Cu4 Ga1 Pd7 in P-3m1, trigonal
functional: r²SCAN
occupation n_4d per Pd atom: 9.4
band center ε_4d − E_F of occupied Pd states: -2.67 eV
occupation n_3d per Cu atom: 9.8
band center ε_3d − E_F of occupied Cu states: -2.20 eV
occupation n_4s per Ga atom: 1.2
band center ε_4s − E_F of occupied Ga states: -7.25 eV

Al6 Ga12 Mo1 in R-3, rhombohedral
functional: r²SCAN
occupation n_3p per Al atom: 2.0
band center ε_3p − E_F of occupied Al states: -4.34 eV

Au13 Ga5 in Pm, monoclinic
functional: r²SCAN
occupation n_5d per Au atom: 9.7
band center ε_5d − E_F of occupied Au states: -4.86 eV
occupation n_4s per Ga atom: 1.3
band center ε_4s − E_F of occupied Ga states: -6.93 eV
occupation n_4p per Ga atom: 2.4
band center ε_4p − E_F of occupied Ga states: -4.60 eV

Ba4 Cu1 Nb3 O12 in Im-3m, cubic
functional: r²SCAN
occupation n_5p per Ba atom: 5.9
VBM-referenced center of mass of the occupied Ba 5p partial DOS: -13.51 eV
occupation n_3d per Cu atom: 9.7
VBM-referenced center of mass of the occupied Cu 3d partial DOS: -0.93 eV
occupation n_4d per Nb atom: 2.6
VBM-referenced center of mass of the occupied Nb 4d partial DOS: -6.35 eV

Al2 Ba1 Ga1 Pd2 in Cmcm, orthorhombic
functional: r²SCAN
occupation n_4p per Ga atom: 2.4
band center ε_4p − E_F of occupied Ga states: -2.96 eV
occupation n_3p per Al atom: 2.3
band center ε_3p − E_F of occupied Al states: -2.95 eV

Ba1 Ir1 La2 in R3m, rhombohedral
functional: r²SCAN
occupation n_5d per Ir atom: 8.0
band center ε_5d − E_F of occupied Ir states: -2.80 eV

B1 Ba4 O12 Re2 in Cm, monoclinic
functional: r²SCAN
occupation n_5p per Ba atom: 5.9
VBM-referenced center of mass of the occupied Ba 5p partial DOS: -12.76 eV
occupation n_5d per Re atom: 3.9
VBM-referenced center of mass of the occupied Re 5d partial DOS: -6.83 eV
occupation n_2p per B atom: 1.0
VBM-referenced center of mass of the occupied B 2p partial DOS: -5.74 eV

Ga1 Pd2 in Pnma, orthorhombic
functional: r²SCAN
occupation n_4d per Pd atom: 9.3
band center ε_4d − E_F of occupied Pd states: -3.11 eV
occupation n_4s per Ga atom: 1.2
band center ε_4s − E_F of occupied Ga states: -7.05 eV
occupation n_4p per Ga atom: 2.0
band center ε_4p − E_F of occupied Ga states: -3.86 eV

FeInGaO4 in Imma
functional: r2SCAN+U
occupation n_3d per Fe atom: 6.2
VBM-referenced center of mass of the occupied Fe 3d partial DOS: -3.36 eV
occupation n_5s per In atom: 0.5
VBM-referenced center of mass of the occupied In 5s partial DOS: -6.60 eV
occupation n_5p per In atom: 0.7
VBM-referenced center of mass of the occupied In 5p partial DOS: -5.03 eV

CsTlCaF6 in Imma
functional: r²SCAN
occupation n_2p per F atom: 5.7
VBM-referenced center of mass of the occupied F 2p partial DOS: -1.20 eV

Co4 Ir3 Ni1 in C2/m, monoclinic
functional: r²SCAN
occupation n_3d per Co atom: 7.6
band center ε_3d − E_F of occupied Co states: -3.04 eV
occupation n_3d per Ni atom: 8.8
band center ε_3d − E_F of occupied Ni states: -2.19 eV
occupation n_5d per Ir atom: 8.1
band center ε_5d − E_F of occupied Ir states: -3.42 eV

Hf3Rh2CuZn3 in P-62m
functional: r²SCAN
occupation n_3d per Zn atom: 9.9
band center ε_3d − E_F of occupied Zn states: -7.32 eV

C12H16O3 in P21, monoclinic
functional: r2SCAN+rVV10
occupation n_2p per C atom: 2.9
VBM-referenced center of mass of the occupied C 2p partial DOS: -4.66 eV
occupation n_1s per H atom: 0.7
VBM-referenced center of mass of the occupied H 1s partial DOS: -5.42 eV
occupation n_2p per O atom: 4.7
VBM-referenced center of mass of the occupied O 2p partial DOS: -3.78 eV

Au2 Ca8 N3 in C2/m, monoclinic
functional: r²SCAN
occupation n_5d per Au atom: 9.9
band center ε_5d − E_F of occupied Au states: -4.76 eV
occupation n_2p per N atom: 4.9
band center ε_2p − E_F of occupied N states: -2.30 eV

C8H16Au2N8Pt in P-1, triclinic
functional: r2SCAN+rVV10
occupation n_5d per Pt atom: 8.5
VBM-referenced center of mass of the occupied Pt 5d partial DOS: -2.76 eV
occupation n_5d per Au atom: 9.5
VBM-referenced center of mass of the occupied Au 5d partial DOS: -3.88 eV
occupation n_2p per C atom: 2.7
VBM-referenced center of mass of the occupied C 2p partial DOS: -5.97 eV

MgVAsO6 in P-31c
functional: r²SCAN
occupation n_2p per O atom: 4.9
VBM-referenced center of mass of the occupied O 2p partial DOS: -2.56 eV